crystal  symmetry  system  theory  remark  result
cubic Sc2O3  Ia-3  Mg on Sc's site next to a vacancy of Sc, in its lowest form at each charge  DD-r2SCAN  the spin is unsure; not checked against measurements  lowest principal value of the elastic dipole (positive if it expands the crystal) (charge 0) -5.9 eV; middle principal value of the elastic dipole (positive if it expands the crystal) (charge 0) 4.6 eV; highest principal value of the elastic dipole (positive if it expands the crystal) (charge 0) 7.8 eV
cadmium telluride  -  antisite Cd on the Te sublattice (CdTe), charge +2, atom: Te with 4 Cd at 2.77 to 2.88 Å, 4.7 Å from the defect  r2SCAN  -  Bader charge of Te (ground state) -0.58 e; change in the Bader charge of Te (from the perfect crystal) 0.02 e
Ge(100)-(2×1) with one OH and one H coadsorbed on each dimer in a non-alternating arrangement along the row  -  Cl atom (in AlCl2; bonded to Al; one of 2 alike) of the adsorbed product of the step O-H* + AlCl3 → O-AlCl2* + HCl, surface concentration Γ = 0.78 nm⁻²  PBEsol ΔSCF on r2SCAN+rVV10 geometries  not checked against measurements; the product may have lower forms  core-level Cl 2p3/2 binding-energy shift (relative to Cl bonded to Al in gaseous AlCl3) -2.75 eV
unpassivated clean InN(10-10) surface  -  reaction AlCl3(g) → AlCl2* + Cl* (dissociative adsorption; AlCl2 goes to the N atom and Cl to the In atom) at two top atoms that face each other across a trough (bare In and bare N), A = 1.61 nm² per surface cell  rev-vdW-DF2//r2SCAN+rVV10  r2SCAN+rVV10 missed its lab check on barriers  activation barrier (from the adsorbed state) 0.37 eV; transition-state energy (relative to the separated reactants) -2.99 eV; reverse barrier 0.53 eV
zirconium diboride  P6/mmm, hexagonal  B-site Ag (AgB), chemical-potential range limited by precipitation of the pure elements or by vacancies forming spontaneously, without other compounds as competing phases  optB86b-vdW on r2SCAN geometries  not checked against measurements; may not be converged with the cell's size  solution energy (Zr-rich, Ag from bulk Ag) 3.91 eV; solution energy (B-rich, Ag from bulk Ag) 5.49 eV
IGZO  P2/m, monoclinic  oxygen divacancy (VO–VO), Ga and Zn ordered in rows, charge +1, spin 1/2, on the O site with 3 In and 1 Zn at a mean 2.12 Å and the O site with 3 In and 1 Zn at a mean 2.12 Å, about C2h symmetry, nucleus: O with 1 Zn at 1.98 Å and 3 In at 2.15 to 2.17 Å, 3.91 Å from the atom with the most spin, mean of 4 alike  r2SCAN on HSE06 geometries  this charge is never the stable one; in a test radical the isotropic part was over 25% off the all-electron value  isotropic ¹⁷O hyperfine coupling a -9.73 MHz; axial ¹⁷O hyperfine coupling b (A∥ = a + 2b) -1.76 MHz
ordered Hf0.5Zr0.5O2  Pc, monoclinic  H–Ta complex (H_i–Ta_Hf), polar orthorhombic phase, Hf and Zr in alternate (001) planes, charge +1, spin 1/2, about C1 symmetry, nucleus: Ta with 7 O at 2.01 to 2.31 Å, part of the defect and with the most spin  DD-PBE0 on HSE06 geometries  transition-metal guests' couplings missed their lab check; this charge is never the stable one; the orbital term is left out, and may be large; the isotropic part lacks core polarization  axial ¹⁸¹Ta hyperfine coupling b (A∥ = a + 2b) -72.5 MHz
amorphous oxide with a metal composition of In:Ga:Zn = 1:4:1  -  In atom (with a share of the trapped electrons; neighbours O at 2.07, 2.18, 2.34 and 2.47 Å; nearest metal Ga at 2.64 Å; 1.81 Å from the defect) at an O vacancy (charge 0; the missing O was bonded to 1 In, 1 Ga and 1 Zn; nearest metals Ga at 1.5 Å, In at 1.8 Å, Zn at 2.5 Å, Ga at 3.3 Å and Ga at 3.5 Å)  r2SCAN  not checked against measurements; a learned potential made the glass; with the core hole its sign may differ  initial-state In 1s binding-energy shift (relative to its element's mean in the defect-free film) -0.02 eV; initial-state In 1s binding-energy shift (relative to the same atom without the defect) 0.06 eV
gallium nitride  -  vacancy–Mn complex (VGa–MnGa), charge 0, spin 5/2, about Cs symmetry, nucleus: Ga with 4 N at 1.95 Å, 3.19 Å from the atom with the most spin, mean of 2 alike  PBEsol on HSE06 geometries  may be spin-contaminated; not a gapped ground state in this method  quadrupole coupling eQVzz/h of ⁶⁹Ga -2.22 MHz; net spin on the atom (in its Voronoi cell) 0.010 electrons
Ru(cyclo[C(CHCH3)CHCHCHCH]) adsorbed on Ru/Si-terminated CsCl-type RuSi(110) precovered with 12.3 Si per nm²  -  in-plane cell area 0.97 nm²  rev-vdW-DF2  the surface itself rearranges  shortest bond from adsorbate Ru to surface Si 2.29 Å; shortest bond from adsorbate Ru to surface Ru 3.09 Å; shortest bond from adsorbate C to surface Si 1.97 Å; longest C-C bond length within the adsorbate 1.53 Å; longest Ru-C bond length within the adsorbate 2.48 Å
wurtzite beryllium oxide  -  interstitial H atom (H_i), spin-polarized, total moment 1 μB at charge state 0 and 0 μB at charge state -1  DD-r2SCAN  one charge is never the lowest (negative U)  transition level above valence band (0/-1) 5.99 eV; transition level below conduction band (0/-1) 5.72 eV
zinc-blende InP  F-43m  Be on In's site next to Mg on In's site, charge 0, atom: Be with 4 P at 2.16 to 2.21 Å, part of the defect  HSE06 ΔSCF on r2SCAN geometries  such values missed their lab check, which had only other elements; one k-point can split like atoms by about 0.3 eV  core-level Be 1s binding-energy shift (relative to Be on In's site at charge -1) 0.09 eV
hexagonal Re  P6$_3$/mmc, #194  substitutional Sn atom  optB86b-vdW on r2SCAN geometries  not checked against measurements  solution energy (against bulk Sn) 1.41 eV
amorphous oxide with a metal composition of In:Ga:Zn = 5:1:3  -  O atom (bonded to 2 In and 1 Ga at 1.81 to 2.20 Å), pristine, quenched model 5  r2SCAN  such values missed their lab check; a learned potential made the glass  quadrupole coupling C_Q of ¹⁷O 5.27 MHz; field-gradient asymmetry η 0.47
the first intermediate in the aqueous cleavage of the Si-B bond of SiF3-BH3⁻ (a cluster model of boron-doped silicon) by water  -  3 further explicit waters, in pure water, associative path; at this point: adduct  ωB97M-V/SMD//B3LYP-D4  -  Si-B Wiberg bond order (bond to the leaving group) 0.95; intrinsic atomic orbital charge on the central Si 1.69 e; intrinsic atomic orbital charge on the leaving B -0.85 e; Si-O Wiberg bond order (new bond) 0.61
cleavage of the Al–N bond by HF in water for the AlCl2(H2O)-NH2 cluster model of AlN  -  microsolvated by 3 extra waters, 1 mol/L etchant, metal binds the entering ligand first  LC-ωPBE-D3(BJ)/SMD//B3LYP-D4  this method missed its lab check; the metal has fewer neighbors than in many solids, so may react far more easily than its film; the metal may hold too few waters; ωB97M-V's barriers on metals are below measured ones  Gibbs energy barrier at 25 °C (largest rise from the reactants or any minimum reached first) 57.6 kJ/mol; log10 of the Eyring rate per bond in s⁻¹ (25 °C, 1 mol/L of etchant) 2.7
(110)-oriented tungsten with 7.1 × 10¹⁴ fluorine atoms/cm² added to its bare surface  -  recoil ejection of W from the surface, θ = 0° kick along the outward normal to W, 11.98 eV, anchored by 10 W-W and 2 W-F bonds, 1.55 Å below the highest atom, 0.85 nm² cell, 0 K, single trajectory  r2SCAN molecular dynamics  -  angle of its flight from the normal (as the WF comes clear) 39 degrees; kinetic energy of its lateral motion (as the WF comes clear) 0.26 eV; kinetic energy of its rotation and vibration (as the WF comes clear) 0.13 eV; kinetic energy of the slab (as the WF comes clear) 1.25 eV; largest displacement in the slab (as the WF comes clear) 0.54 Å
BPSG oxide with atomic ratios B/Si = 3/14 and P/Si = 2/14 (simulation cell Si28B6P4O75)  -  reaction P=O + H2 → P(H)-OH of one molecule with one P=O bond, at one 1.46 Å bond picked for a low transition state, with the attacked P bonded to O at 1.46, O at 1.55, O at 1.57 and O at 1.57 Å, and the double bond's O to 1 P  r2SCAN on r2SCAN+rVV10 geometries  the same calculation in r2SCAN+rVV10 missed its lab check on reaction energies; the glass is a bond-switching model  reaction energy (from the free gas and the empty glass, negative if favourable) 1.14 eV
the aqueous cleavage of the Ga-O bond of Ga(OH)2(H2O)-OIn(OH)2(H2O) (a cluster model of an oxide of In, Ga, Zn or Sn, such as IGZO or ITO) by HF2⁻  -  3 further explicit waters, etchant at 1 mol/L, a path on which the metal first binds the new group  LC-ωPBE-D3(BJ)/SMD//B3LYP-D4  this method missed its lab check; rough, as its top isn't a saddle; the metal has fewer neighbors than in many solids, so may react far more easily than its film; the metal may hold too few waters; ωB97M-V's barriers on metals are below measured ones; forms with a further bridge, which can be much lower, were left out  Gibbs energy barrier at 25 °C (largest rise from the reactants or any minimum reached first) 29.8 kJ/mol; log10 of the Eyring rate per bond in s⁻¹ (25 °C, 1 mol/L of etchant) 7.6
sapphire (alumina)  -  Ca–C complex (CaAl–CO), charge 0, spin 1/2, about C1 symmetry, nucleus: O with 4 Al at 1.85 to 1.96 Å, 2.58 Å from the atom with the most spin  r2SCAN on HSE06 geometries  this charge is never the stable one; in a test radical the isotropic part was over 25% off the all-electron value  isotropic ¹⁷O hyperfine coupling a -28.0 MHz; axial ¹⁷O hyperfine coupling b (A∥ = a + 2b) -7.66 MHz
amorphous oxide with a metal composition of In:Ga:Zn = 2:1:2  -  O atom (neighbours Zn at 1.95 Å (which has 5 O), Ga at 1.95 Å (5 O), In at 2.06 Å (6 O); 2.4 Å from the defect) at interstitial H (charge -1; as H on metal; nearest metals Ga at 1.7 Å, In at 1.8 Å, Zn at 3.0 Å, In at 3.0 Å and Zn at 3.1 Å)  HSE06 ΔSCF on r2SCAN geometries  not checked against measurements; a learned potential made the glass; usually not the lowest form at this charge; includes a lasting rearrangement of the glass; without the cell's charged background, about 0.2 eV higher per unit of positive charge  core-level O 1s binding-energy shift (relative to its element's mean in the defect-free film) -0.66 eV
dissociation step *Co(CO)2(NO) → *Co(CO)(NO) + *CO on the (0001) facet of Co  -  -  rev-vdW-DF2  this method missed its lab check; a ligand is bound by another atom than usual  activation barrier from the adsorbed reactant 0.36 eV
HfF4(-111)  -  reaction Hf* + F* + SiCl4(g) → HfCl* + SiFCl3(g) at a top Hf atom (originally bonded to 6 F), 1.78 nm² cell  HSE06-D3(BJ)//r2SCAN+rVV10  not checked against measurements  reaction energy of the ligand's uptake -0.30 eV
GeO2 glass  -  one H2 molecule, at one cell's bottleneck, in a ring of 7 Ge and 7 O atoms, centred 2.31 Å from the nearest atom of the undisturbed glass, closest contact H to O 2.49 Å  r2SCAN+rVV10  not checked against measurements; a learned potential made the glass; one of the path's saddles is unconfirmed, so the barrier may be too low  barrier to permeation (highest point of the easiest path through the glass, relative to the free gas) 0.13 eV; barrier to diffusion (highest point of the easiest path through the glass, relative to the lowest site) 0.24 eV; zero-point correction to the barrier to permeation 0.09 eV
amorphous gallium-zinc oxide (2:1 Ga:Zn)  -  O atom (bonded to 2 Ga and 1 Zn; 2.95 Å from the defect) at interstitial H (charge -1; as a hydroxyl; nearest metals Ga at 2.4 Å, Zn at 2.5 Å, Zn at 2.7 Å, Ga at 3.2 Å and Ga at 3.2 Å)  r2SCAN  such values missed their lab check; a learned potential made the glass; metals trap two of the electrons; the sign means little, as η is near 1  quadrupole coupling C_Q of ¹⁷O -4.31 MHz; field-gradient asymmetry η 0.94
HCOOH* dissociation into HCO* and OH* on Mo(321) with 2.7 preadsorbed CH2CHCH2 per nm²  -  in-plane cell area 1.11 nm²  r2SCAN+rVV10//rev-vdW-DF2  not checked against measurements  reaction energy (each species adsorbed separately) -1.59 eV
aqueous cleavage of the Sn-O bond of Sn(OH)3-OIn(OH)2(H2O) (a cluster model of an oxide of In, Ga, Zn or Sn, such as IGZO or ITO) by water  -  extra explicit H2O: 3, medium: pure water, reaction: hydrolysis  PBE0-D3(BJ)/SMD//B3LYP-D4  this method missed its lab check; the change with temperature is unreliable; the metal has fewer neighbors than in many solids, so may react far more easily than its film; the metal may hold too few waters; ωB97M-V's barriers on metals are below measured ones; forms with a further bridge, which can be much lower, were left out  log10 of the Eyring rate per bond in s⁻¹ (160 °C, in pure water) 7.5
pristine Si(001)(2×1)  -  band of the bend of SiH bonded to three Si (2 modes per cell) at the reacting site after the step SnH4(g) → SnH3* + H* (at neighbouring atoms of two dimers in one row (bare Si and bare Ge)), in-plane cell area of 2.4 nm²  PBEsol  not checked against measurements; the product may have lower forms  infrared intensity (per cell, field normal to the surface) 0.1 km/mol
Ti-O bond breaking by acid hydrolysis (H3O⁺, aqueous) in the Ti(OH)3-OTi(OH)3 cluster model of TiO2  -  hydrolysis in 1 M etchant with 3 extra explicit solvent waters  r2SCAN-D4/SMD//B3LYP-D4  this method missed its lab check; the change with temperature is unreliable; the metal has fewer neighbors than in many solids, so may react far more easily than its film; the metal may hold too few waters; ωB97M-V's barriers on metals are below measured ones; forms with a further bridge, which can be much lower, were left out  log10 of the Eyring rate per bond in s⁻¹ (80 °C, 1 mol/L of etchant) 5.5; log10 of the Eyring rate per bond in s⁻¹ (160 °C, 1 mol/L of etchant) 5.1
rhodium silicide  Pnma, orthorhombic  He trapped at a vacancy of Rh, He with 6 Si and 4 Rh neighbors, including vacancy formation, chemical potentials from gaseous He and pure Rh  RPBE on rescaled r2SCAN geometries  not checked against measurements  solution energy (without zero-point energy) 4.34 eV; solution energy (with zero-point energy from r2SCAN) 4.44 eV
carbon  Fd-3m, cubic  S–B complex (SC–BC), charge 0, spin 1/2, about Cs symmetry, nucleus: C with 4 C at 1.52 to 1.55 Å, 3.92 Å from the atom with the most spin, mean of 2 alike  HSE06  -  isotropic ¹³C hyperfine coupling a 25.3 MHz; axial ¹³C hyperfine coupling b (A∥ = a + 2b) 1.47 MHz; net spin on the atom (in its Voronoi cell) 0.016 electrons; net s spin on the atom (in its PAW sphere) 0.003 electrons; net p spin on the atom (in its PAW sphere) 0.006 electrons
Sr on Al's site in a stack of amorphous Al2O3 between Mo(110) electrodes with 6.2 more O per nm²  -  interface 1, 2.4 Å from the electrode's outermost plane, site with 5 O neighbours, 8.9×10¹³ per cm²  PBEsol  one site in one model  number of Bader electrons that the electrode gains from the defect -0.33; Bader charge of the Sr atom 1.47 e